Computed values

Task: estimate the HSE06 result for trigonal La8Ti8Sb7PO48 (P312, No. 149).
Answer: bandgap calculated with spin–orbit coupling (SOC) 4.57 eV, mass density 5.45 g cm⁻³ and E_compound − E_competing phases 36 meV atom⁻¹